- MgZn₂Se₂Te [P3m1]: PBE+D3(BJ) hole mass (harmonic mean over directions) 0.249 m_e
- zinc monoxide: DFT-PBEsol lowest optical phonon at the zone centre (negative if imaginary) 87.46 cm⁻¹, mean lattice thermal conductivity at 300 K 47.11 W/(m K), lattice thermal conductivity across the c axis at 300 K 44.64 W/(m K), lattice thermal conductivity along the c axis at 300 K 52.05 W/(m K), mean lattice thermal conductivity at 300 K with a single isotope of each element 52.26 W/(m K); vs observed: thermal conductivity = 0.54 W/(cm K) (wurtzite, 300 K), thermal conductivity = 60 W/(m K) (wurtzite, in the basal plane), thermal conductivity = 54 W/(m K) (single crystal, along c, 300 K)